r²SCAN gives TaH$_{2}$ [Fm$\bar{3}$m] (remark: metallic, and in good metals electrons carry most of the heat) a B/G ratio of 2.71, a compressional wave velocity of 4.86 km s⁻¹, a v$_{t}$ of 2.41 km s⁻¹, a mean acoustic wave velocity of 2.71 km s⁻¹, a Debye temperature of 409 K and a κ$_{min}$ of 1.4 W/m·K. r²SCAN predicts that Ti$_{5}$MoSn$_{2}$ [I4/mmm] (remark: metallic, and in good metals electrons carry most of the heat) has a B/G ratio of 2.42, a compressional wave velocity of 5.46 km s⁻¹, a v$_{t}$ of 2.82 km s⁻¹, a mean acoustic wave velocity of 3.16 km s⁻¹, a Debye temperature of 362 K and a κ$_{min}$ of 0.91 W/m·K. r²SCAN predicts that Sr$_{2}$Pd$_{2}$Sn [C2/c] (remark: metallic, and in good metals electrons carry most of the heat) has a B/G ratio of 2.52, a compressional wave velocity of 3.61 km s⁻¹, a v$_{t}$ of 1.84 km s⁻¹, a mean acoustic wave velocity of 2.06 km s⁻¹, a Debye temperature of 208 K and a κ$_{min}$ of 0.47 W/m·K. r²SCAN predicts that MgCr$_{6}$Ge$_{6}$ [Amm2] (remark: metallic, and in good metals electrons carry most of the heat) has a B/G ratio of 1.20, a compressional wave velocity of 5.42 km s⁻¹, a v$_{t}$ of 3.41 km s⁻¹, a mean acoustic wave velocity of 3.75 km s⁻¹, a Debye temperature of 448 K and a κ$_{min}$ of 1.1 W/m·K. r²SCAN gives WCo$_{3}$ [I4/mmm] (remark: metallic, and in good metals electrons carry most of the heat) a B/G ratio of 1.88, a compressional wave velocity of 5.94 km s⁻¹, a v$_{t}$ of 3.32 km s⁻¹, a mean acoustic wave velocity of 3.69 km s⁻¹, a Debye temperature of 487 K and a κ$_{min}$ of 1.4 W/m·K. r²SCAN predicts that Sc5Ti [Cmmm] (remark: metallic, and in good metals electrons carry most of the heat) has a B/G ratio of 2.25, a compressional wave velocity of 5.51 km s⁻¹, a v$_{t}$ of 2.91 km s⁻¹, a mean acoustic wave velocity of 3.26 km s⁻¹, a Debye temperature of 337 K and a κ$_{min}$ of 0.76 W/m·K. r²SCAN predicts that Pd$_{3}$Cu$_{4}$Au [P4/mmm] (remark: metallic, and in good metals electrons carry most of the heat) has a B/G ratio of 3.98, a compressional wave velocity of 4.39 km s⁻¹, a v$_{t}$ of 1.90 km s⁻¹, a mean acoustic wave velocity of 2.15 km s⁻¹, a Debye temperature of 269 K and a κ$_{min}$ of 0.80 W/m·K. r²SCAN gives Ir2CuAl8 [Immm] (remark: metallic, and in good metals electrons carry most of the heat) a B/G ratio of 2.15, a compressional wave velocity of 5.86 km s⁻¹, a v$_{t}$ of 3.14 km s⁻¹, a mean acoustic wave velocity of 3.51 km s⁻¹, a Debye temperature of 424 K and a κ$_{min}$ of 1.1 W/m·K. r²SCAN predicts that NbRhPt$_{4}$ [C2/m] (remark: metallic, and in good metals electrons carry most of the heat) has a B/G ratio of 2.59, a compressional wave velocity of 4.82 km s⁻¹, a v$_{t}$ of 2.43 km s⁻¹, a mean acoustic wave velocity of 2.73 km s⁻¹, a Debye temperature of 327 K and a κ$_{min}$ of 0.88 W/m·K. r²SCAN predicts that CaNiIn [C2/m] (remark: metallic, and in good metals electrons carry most of the heat) has a B/G ratio of 1.96, a compressional wave velocity of 4.03 km s⁻¹, a v$_{t}$ of 2.22 km s⁻¹, a mean acoustic wave velocity of 2.47 km s⁻¹, a Debye temperature of 263 K and a κ$_{min}$ of 0.60 W/m·K. r²SCAN gives Sr$_{2}$NiAs$_{2}$ [C2/m] (remark: metallic, and in good metals electrons carry most of the heat) a B/G ratio of 1.65, a compressional wave velocity of 4.43 km s⁻¹, a v$_{t}$ of 2.57 km s⁻¹, a mean acoustic wave velocity of 2.85 km s⁻¹, a Debye temperature of 292 K and a κ$_{min}$ of 0.63 W/m·K. r²SCAN gives TmCo2B2C [I4/mmm] (remark: metallic, and in good metals electrons carry most of the heat) a B/G ratio of 2.20, a compressional wave velocity of 6.05 km s⁻¹, a v$_{t}$ of 3.22 km s⁻¹, a mean acoustic wave velocity of 3.60 km s⁻¹, a Debye temperature of 490 K and a κ$_{min}$ of 1.5 W/m·K. r²SCAN predicts that Sr$_{3}$Ni$_{4}$Cu$_{4}$ [I$\bar{4}$3m] (remark: metallic, and in good metals electrons carry most of the heat) has a B/G ratio of 2.16, a compressional wave velocity of 4.43 km s⁻¹, a v$_{t}$ of 2.37 km s⁻¹, a mean acoustic wave velocity of 2.65 km s⁻¹, a Debye temperature of 299 K and a κ$_{min}$ of 0.73 W/m·K. r2SCAN+U gives Ba$_{2}$Mn(PO$_{4}$)$_{2}$ [P2$_{1}$/c] a B/G ratio of 2.37, a compressional wave velocity of 4.96 km s⁻¹, a v$_{t}$ of 2.58 km s⁻¹, a mean acoustic wave velocity of 2.88 km s⁻¹, a Debye temperature of 348 K and a κ$_{min}$ of 0.92 W/m·K. r²SCAN predicts that CuAsTe [Pnma] (remark: metallic, and in good metals electrons carry most of the heat) has a B/G ratio of 2.61, a compressional wave velocity of 3.91 km s⁻¹, a v$_{t}$ of 1.97 km s⁻¹, a mean acoustic wave velocity of 2.21 km s⁻¹, a Debye temperature of 226 K and a κ$_{min}$ of 0.51 W/m·K. r2SCAN+U predicts that Sr$_{2}$BiCrO$_{6}$ [C2/m] has a B/G ratio of 2.61, a compressional wave velocity of 5.79 km s⁻¹, a v$_{t}$ of 2.92 km s⁻¹, a mean acoustic wave velocity of 3.27 km s⁻¹, a Debye temperature of 414 K and a κ$_{min}$ of 1.2 W/m·K. r²SCAN predicts that Na$_{2}$Au [I4/mcm] (remark: metallic, and in good metals electrons carry most of the heat) has a B/G ratio of 2.21, a compressional wave velocity of 2.82 km s⁻¹, a v$_{t}$ of 1.50 km s⁻¹, a mean acoustic wave velocity of 1.67 km s⁻¹, a Debye temperature of 170 K and a κ$_{min}$ of 0.38 W/m·K. r²SCAN predicts that CuV3O8 [P-1] has a B/G ratio of 1.52, a compressional wave velocity of 5.37 km s⁻¹, a v$_{t}$ of 3.18 km s⁻¹, a mean acoustic wave velocity of 3.53 km s⁻¹, a Debye temperature of 452 K and a κ$_{min}$ of 1.2 W/m·K. r2SCAN+rVV10 gives Ca$_{6}$AlSb$_{2}$ [P$\bar{6}$2m] (remark: metallic, and in good metals electrons carry most of the heat) a B/G ratio of 1.84, a compressional wave velocity of 4.59 km s⁻¹, a v$_{t}$ of 2.58 km s⁻¹, a mean acoustic wave velocity of 2.87 km s⁻¹, a Debye temperature of 271 K and a κ$_{min}$ of 0.55 W/m·K. r2SCAN+rVV10 gives C$_{6}$H$_{4}$ClOTl [I$\bar{4}$] a B/G ratio of 3.01, a compressional wave velocity of 2.39 km s⁻¹, a v$_{t}$ of 1.15 km s⁻¹, a mean acoustic wave velocity of 1.29 km s⁻¹, a Debye temperature of 162 K and a κ$_{min}$ of 0.47 W/m·K. r²SCAN gives La$_{2}$IrPdAs$_{2}$O$_{2}$ [P$\bar{4}$m2] (remark: metallic, and in good metals electrons carry most of the heat) a B/G ratio of 2.67, a compressional wave velocity of 4.08 km s⁻¹, a v$_{t}$ of 2.04 km s⁻¹, a mean acoustic wave velocity of 2.29 km s⁻¹, a Debye temperature of 257 K and a κ$_{min}$ of 0.65 W/m·K. r²SCAN gives Mn$_{3}$Co [P4/mmm] (remark: metallic, and in good metals electrons carry most of the heat) a B/G ratio of 1.40, a compressional wave velocity of 5.49 km s⁻¹, a v$_{t}$ of 3.32 km s⁻¹, a mean acoustic wave velocity of 3.67 km s⁻¹, a Debye temperature of 463 K and a κ$_{min}$ of 1.2 W/m·K. r²SCAN predicts that Ba$_{2}$Pb [Pnma] has a B/G ratio of 1.87, a compressional wave velocity of 2.43 km s⁻¹, a v$_{t}$ of 1.36 km s⁻¹, a mean acoustic wave velocity of 1.51 km s⁻¹, a Debye temperature of 126 K and a κ$_{min}$ of 0.23 W/m·K. r2SCAN+U gives MnFeTi$_{2}$O$_{6}$ [P1] a B/G ratio of 2.60, a compressional wave velocity of 7.63 km s⁻¹, a v$_{t}$ of 3.85 km s⁻¹, a mean acoustic wave velocity of 4.31 km s⁻¹, a Debye temperature of 581 K and a κ$_{min}$ of 1.7 W/m·K. r²SCAN gives Zr$_{2}$SnSb$_{3}$ [P$\bar{4}$m2] (remark: metallic, and in good metals electrons carry most of the heat) a B/G ratio of 2.10, a compressional wave velocity of 4.43 km s⁻¹, a v$_{t}$ of 2.39 km s⁻¹, a mean acoustic wave velocity of 2.67 km s⁻¹, a Debye temperature of 275 K and a κ$_{min}$ of 0.61 W/m·K. r²SCAN predicts that ScAgAl [P6$_{3}$/mmc] (remark: metallic, and in good metals electrons carry most of the heat) has a B/G ratio of 1.72, a compressional wave velocity of 5.49 km s⁻¹, a v$_{t}$ of 3.14 km s⁻¹, a mean acoustic wave velocity of 3.49 km s⁻¹, a Debye temperature of 391 K and a κ$_{min}$ of 0.93 W/m·K. r2SCAN+rVV10 gives AuBi3 [P21/m] (remark: metallic, and in good metals electrons carry most of the heat) a B/G ratio of 3.80, a compressional wave velocity of 2.42 km s⁻¹, a v$_{t}$ of 1.07 km s⁻¹, a mean acoustic wave velocity of 1.20 km s⁻¹, a Debye temperature of 117 K and a κ$_{min}$ of 0.27 W/m·K. r²SCAN gives La$_{2}$Pd$_{4}$AgAl$_{3}$ [P$\bar{4}$m2] (remark: metallic, and in good metals electrons carry most of the heat) a B/G ratio of 5.44, a compressional wave velocity of 4.13 km s⁻¹, a v$_{t}$ of 1.59 km s⁻¹, a mean acoustic wave velocity of 1.80 km s⁻¹, a Debye temperature of 197 K and a κ$_{min}$ of 0.55 W/m·K. r²SCAN gives TaCoIrZn [F$\bar{4}$3m] (remark: metallic, and in good metals electrons carry most of the heat) a B/G ratio of 2.75, a compressional wave velocity of 4.83 km s⁻¹, a v$_{t}$ of 2.39 km s⁻¹, a mean acoustic wave velocity of 2.68 km s⁻¹, a Debye temperature of 331 K and a κ$_{min}$ of 0.92 W/m·K. r²SCAN gives Hf3IrAu2Al3 [P-62m] (remark: metallic, and in good metals electrons carry most of the heat) a B/G ratio of 2.07, a compressional wave velocity of 4.62 km s⁻¹, a v$_{t}$ of 2.50 km s⁻¹, a mean acoustic wave velocity of 2.79 km s⁻¹, a Debye temperature of 319 K and a κ$_{min}$ of 0.79 W/m·K. r²SCAN predicts that Ir2VAl [P4/mmm] (remark: metallic, and in good metals electrons carry most of the heat) has a B/G ratio of 1.80, a compressional wave velocity of 5.68 km s⁻¹, a v$_{t}$ of 3.21 km s⁻¹, a mean acoustic wave velocity of 3.57 km s⁻¹, a Debye temperature of 445 K and a κ$_{min}$ of 1.2 W/m·K. r²SCAN predicts that Sc$_{2}$AsSe [R3m] (remark: metallic, and in good metals electrons carry most of the heat) has a B/G ratio of 1.60, a compressional wave velocity of 5.70 km s⁻¹, a v$_{t}$ of 3.33 km s⁻¹, a mean acoustic wave velocity of 3.69 km s⁻¹, a Debye temperature of 400 K and a κ$_{min}$ of 0.91 W/m·K.